PET-MAD-S 1.6 (machine-learned potential) gives orthorhombic PbGe₃Si (space group Imm2, orthorhombic) (under uniaxial strain of -1.5% in the [010] direction) (remark: without LO-TO splitting) a highest zone-center phonon of 429 cm-1. r2SCAN predicts that rhombohedral SrLi₂Rb₂P₂ (space group R3̄m, rhombohedral) has a volume of 33.9 Å³/atom. BEEF-vdW predicts that monoclinic Pd₄La₂CaSrAs₄ (space group C2/m, monoclinic) has a formation energy of -1.10 eV/atom. PBEsol predicts that tetragonal Ca₄O₃S (space group I4̄2m, tetragonal) (under 12 GPa) has a computed smallest direct gap of 3.844 eV. SevenNet-0 (machine-learned potential) gives rhombohedral AlGa₄AsSb₄ (space group R3m, rhombohedral) a shear modulus (Hill average) of 17.72 GPa, a Young's modulus (Hill average) of 46.94 GPa, an elastic constant C11 of 69.67 GPa, an elastic constant C12 of 32.83 GPa, an elastic constant C13 of 30.61 GPa and an elastic constant C33 of 73.59 GPa. HISS+SOC predicts that monoclinic GaAl₂InAs₂Sb₂ (space group Pm, monoclinic) has a volume of 26.8 Å³/atom. HSE06 predicts that cubic double perovskite WZnBa₂O₆ has a lowest optical phonon at the zone centre (negative if imaginary) of 115.9 cm⁻¹. TM predicts that rhombohedral GeSi₈C (space group R3m, rhombohedral) has a density of states within about 0.2 eV of the Fermi level of 0.073 states/eV per atom.